Q: What does r2SCAN+rVV10 give for H2O on the SrO-terminated, hydroxylated tetragonal SrTiO3(001) surface (3.3 nm⁻² OH bridging two Sr atoms, 3.3 nm⁻² lattice OH) (molecular adsorption, coverage 0.83 nm⁻²) (remark: the real surface's reconstruction is left out; the surface is metastable, as it has a lower form)?
A: The adsorption-induced deformation energy of the surface is 0.23 eV, the adsorbate distortion energy is 0.08 eV, the interaction energy of the deformed adsorbate and surface is -1.25 eV, the nonlocal vdW term of the adsorption energy is -0.11 eV, the adsorption-induced change in zero-point energy is 0.09 eV and the highest adsorbate harmonic frequency is 3847 cm-1.

Task: estimate the ωB97M-V//ωB97X-D3(BJ) result for the gas-phase ion-pair formation e⁻ + In(tBu)3 → In(tBu)2⁻ + tBu⁺ + e⁻ (remark: not checked against measurements).
Answer: 0 K thermochemical limit for the reaction 7.30 eV

Q: What does ωB97M-V//r2SCAN+rVV10 with a CCSD(T) cluster correction give for the etch step (*Si)2(*SiCl)SiCl + HCl(g) → (*Si)2SiCl2 + *SiHCl (HCl breaking the Si-Si dimer bond) on Si(100)-(2×1):Cl with one Cl on each dimer atom (1.18 nm² slab cell) (remark: not checked against measurements)?
A: The energy of adsorption before the reaction step (negative if bound) is -0.15 eV and the reaction energy relative to the separated reactants is -0.10 eV.

Task: estimate the GGA-PBEsol result for rutile TiO2 ((101) film strained 50% of the way to the lattice of RhO2, space group P21/c, the ideal rutile cell's axes, single domain at 0 K and fixed strain) (remark: the same calculation in r2SCAN+rVV10 missed its lab check; functionals disagree over twofold along one direction; undoped rutile TiO2 comes out much too soft).
Answer: min. principal dielectric constant (static) 266, middle eigenvalue of the static dielectric tensor 338 and static dielectric constant κ along the highest-permittivity principal axis 800

Q: What does HISS give for the point defect Mg_{Si} in 4H-silicon carbide (#186) (quasi-cubic Si site, spin moment 3 μB in charge state +1 and 2 μB in charge state 0) (remark: this method missed its lab check)?
A: The (+/0) charge transition level above the VBM is 0.52 eV and the (+/0) charge transition level below the CBM is 3.16 eV.

Q: What does transition-state theory on r2SCAN-D4//PBE0-D3(BJ) give for the gas-phase reaction Ir(Me-amd)(cod) + NH3 → Ir(NH2)(cod) + HMe-amd (Me-amd: N,N'-dimethylacetamidinato, cod: 1,5-cyclooctadiene) (remark: not checked against measurements; the saddle lies below the separated products; a species has a lower, rearranged form; the reactants first form a complex; the barrier from the reactants' complex may be much higher)?
A: The log10(k_obs/s⁻¹) under pseudo-first-order conditions, 100 Pa co-reactant, 200 °C is -7.4, the log10(k_obs/s⁻¹) under pseudo-first-order conditions, 100 Pa co-reactant, 300 °C is -4.4 and the log10(k_obs/s⁻¹) under pseudo-first-order conditions, 100 Pa co-reactant, 400 °C is -2.4.

Q: What does HSE06 hybrid DFT give for the point defect Sc_{Al} in CuAu-ordered Ga0.5Al0.5As (#115) (alloy with an ordered atomic arrangement)?
A: The single stable charge state of the dopant is 0.00 e.

Task: estimate the HSE06 (relaxed in HSE06) result for F on O's site in amorphous InGaZnO4 of low density (5.24 g/cm³) (at an O site originally bonded to Ga at 1.84 Å, Ga at 1.84 Å, Zn at 2.04 Å, Fermi level at the conduction band minimum, against ½F2 and ½O2) (remark: a learned potential made the glass; not checked against measurements; one site in one model).
Answer: energy required to form the defect in charge state +1 -0.34 eV

Q: What does r2SCAN+rVV10 give for GeH4 adsorbed on the fluorinated wurtzite ZnO(10-10) surface with a surface F density of 11.9 nm⁻² (molecular adsorption, coverage 0.75 nm⁻²) (remark: not checked against measurements; the surface is metastable, as it has a lower form)?
A: The binding energy to the surface (negative if bound) is -0.38 eV.

Q: What does scalar-relativistic r2SCAN give for an isolated Ag⁰–Te⁰ atom pair (lowest-energy electronic solution found, interaction potential in units of the bare nucleus–nucleus Coulomb energy) (remark: not checked against measurements)?
A: The screening function at an interatomic distance of 2.4 Å is -0.000138.

Q: What does r2SCAN meta-GGA give for a Zn atom (with a share of the trapped electrons; neighbours O at 1.97, 2.09 and 2.11 Å; nearest metal Zn at 2.42 Å; 1.53 Å from the defect) at an O vacancy holding one H (charge -1; as H on metal; the missing O was bonded to 4 Zn; nearest metals Zn at 1.5 Å, Zn at 1.7 Å, In at 2.1 Å, Zn at 2.7 Å and Zn at 3.3 Å) in amorphous InGaZnO_x (In/Ga/Zn molar ratio 1/1/4) (remark: such values missed their lab check; a learned potential made the glass; it may ionize in a larger cell; metals trap two of the electrons, and in HSE06 such forms are almost never as stable as charge +1)?
A: The ⁶⁷Zn NQCC (C_Q) is 13.2 MHz and the electric field gradient asymmetry parameter is 0.65.

Task: estimate the scalar-relativistic r2SCAN result for an isolated F⁰–Sr⁰ atom pair (lowest-energy electronic solution found, interaction potential in units of the bare nucleus–nucleus Coulomb energy) (remark: not checked against measurements).
Answer: screening function at an interatomic distance of 1.6 Å -0.000809 and screening function at an interatomic distance of 1.8 Å -0.00186

Task: estimate the r2SCAN+rVV10 result for interstitial Au in 2H-MoS2 (P63/mmc).
Answer: nearest-neighbour Au–S distance, charge state +1 2.19 Å

Task: estimate the ωB97M-V without VV10//ωB97X-D3(BJ) result for gaseous ZrCl2(NH2)2 (name: diamidodichlorozirconium).
Answer: permanent dipole moment (PDM) 3.27 D

Task: estimate the PBEsol (partly with r2SCAN force constants) + T-matrix and Boltzmann transport result for the point defect Se_{N} in β-silicon nitride (isotropic average, 1 × 10²⁰ cm⁻³ defects of charge +1 at the N(2c) site on the C3 axis, excluding scattering by free carriers) (remark: the same calculation in r2SCAN missed its lab check on dopants that give free carriers; the defect's scattering is probably a little low; this method makes the pure crystal's conductivity far too high).
Answer: lattice thermal conductivity κL at 300 K including only the force-constant perturbation of the defect 104 W/(m K)

Q: What does r2SCAN+rVV10 give for the reaction O-[C8H11O2Si]* + Hf(NMe2)4 → O-Hf(NMe2)3* + [C8H11O2Si]NMe2* (Hf(NMe2)4 = tetrakis(dimethylamido)hafnium) at a full inhibitor layer of trimethoxy(phenyl)silane (bound by SiPh(OMe)3 + H* → SiC8H11O2* + CH4O; 2.5 per nm²), less one molecule per cell, on amorphous HfO2 with 6.7 OH/nm² (in-plane cell area 1.19 nm²) (remark: an unconfirmed saddle; one patch of a glass that a learned potential made; the reference layer relaxed to a lower form)?
A: The interatomic distance between the reacting silicon and nitrogen atoms at the transition state is 2.77 Å, the interatomic distance between the reacting hafnium and oxygen atoms at the transition state is 2.81 Å, the interatomic distance between the reacting silicon and oxygen atoms at the transition state is 1.72 Å and the interatomic distance between the reacting hafnium and nitrogen atoms at the transition state is 2.10 Å.

Task: estimate the HSE06 ΔSCF on r2SCAN geometries result for a random atom in amorphous In-Ga-Zn oxide (In:Ga:Zn = 2:1:1) (defect-free) (remark: not checked against measurements; a learned potential made the glass).
Answer: O 1s core-level shift (CLS) averaged over the 6 sites with 3 In as bonded neighbours and referenced to the mean O binding energy in the defect-free film -0.39 eV, O 1s core-level binding energy shift relative to the O average in the defect-free film, averaged over the 5 sites bonded to 3 In and 1 Ga 0.24 eV, O 1s core-level binding energy shift relative to the O average in the defect-free film, averaged over the 7 sites bonded to 3 In and 1 Zn 0.02 eV, O 1s core-level shift (CLS) averaged over the 6 sites with 4 In as bonded neighbours and referenced to the mean O binding energy in the defect-free film -0.20 eV, O 1s core-level binding energy shift relative to the O average in the defect-free film, averaged over the 6 sites bonded to 1 In and 2 Ga 0.28 eV and mean O 1s core-level binding-energy shift over the 4 sites bonded to 1 In, 1 Ga and 1 Zn (relative to the O mean in the defect-free film) -0.04 eV

Q: What does BEEF-vdW on rescaled rev-vdW-DF2 geometries give for Cu(111) with one Cu atom 4.1 Å below the surface replaced by Sb (remark: the same calculation in rev-vdW-DF2 missed its lab check on pure metals)?
A: The substitutional incorporation energy (Sb source: gaseous SbH3 minus 3/2 H2, Cu sink: crystalline Cu) is -0.73 eV.

Q: What does ωB97M-V//PBE0-D3(BJ) give for the gas-phase reaction SiH3(NiPr2) → SiH4 + iPrN=CMe2 (remark: not checked against measurements)?
A: The single-step barrier height in enthalpy at 298 K is 291.4 kJ mol⁻¹, the GTS − G_reactants at 298 K and 1 bar, single step is 295 kJ mol⁻¹, the GTS − G_reactants at 500 K and 1 bar, single step is 296 kJ mol⁻¹ and the GTS − G_reactants at 700 K and 1 bar, single step is 297 kJ mol⁻¹.

Q: What does r2SCAN meta-GGA give for the fcc Rh(111) / Ir2Si-terminated MnP-type IrSi(101) junction (listed from the bottom up, matched at 12:3 surface cells, strained by up to 2.4%, close-packed rows parallel) (remark: an idealized interface; a lower structure may exist)?
A: The σ_Bader(Rh, bottom) is -4.3 e/nm² and the Q_Bader/A of the upper IrSi is 4.3 e/nm².

Q: What does B2GP-PLYP-D3(BJ)//ωB97X-D3(BJ) give for Cl atom elimination from In(SiCl3)Cl2 upon gas-phase electron capture to leave the In(SiCl3)Cl⁻ anion (remark: not checked against measurements)?
A: The 0 K thermochemical limit for the reaction is 0.51 eV.

Q: What does HSE06 hybrid DFT give for an O vacancy with added 2 F near the interface of Al2O3 on Al0.25Ga0.75N(0001) (1.1 Å into the amorphous Al2O3 from interface 2, the N face, (000-1), of Al0.25Ga0.75N against Al2O3) (remark: one site in one model; a nearby site is lower; a lower state of another sort isn't counted; a lower structure may be missing; not checked against measurements)?
A: The binding energy (positive if bound) relative to 2 separate atoms of interstitial F 5.2 Å into the amorphous Al2O3 (Fermi level at the VBM of Al0.25Ga0.75N) is 3.47 eV.

Q: What does LC-ωPBE-D3(BJ)/SMD//B3LYP-D4 give for the aqueous Zr(OH)3-OZr(OH)3 + H2PO4⁻ reaction (Zr–O cleavage, ZrO2 cluster model) (3 added explicit waters, c(etchant) = 1 mol/L, via initial addition of the new group to the metal) (remark: this method missed its lab check; includes the metal's uptake of water; the metal may hold too few waters; forms with a further bridge, which can be much lower, were left out)?
A: The Gibbs free energy of the third intermediate (bond intact, new non-water ligand on the metal) relative to the separated reactants at 25 °C is -130.3 kJ mol⁻¹, the relative Gibbs energy of TS4 (Zr-O bond breaking, 25 °C, separated reactants set to zero) is -78.1 kJ mol⁻¹ and the Gibbs free energy of the product complex relative to the separated reactants at 25 °C is -83.1 kJ mol⁻¹.

Task: estimate the LAK ΔSCF on r2SCAN geometries result for an O atom (neighbours Ga at 1.83 Å (which has 4 O), Ga at 1.84 Å (4 O), In at 2.21 Å (6 O)) in amorphous InGaZnO_x (In/Ga/Zn molar ratio 1/1/2) (quenched structure 1, no defects) (remark: not checked against measurements; a learned potential made the glass).
Answer: O 1s BE shift vs. mean O BE of the defect-free film 0.49 eV